With DFT (LDA), we obtain for RbI (rubidium iodide) (Pm-3m) (in the KI lattice) a low-frequency dielectric constant of 6.2. Experimentally, unstrained RbI (Fm-3m) has a static permittivity of 4.9.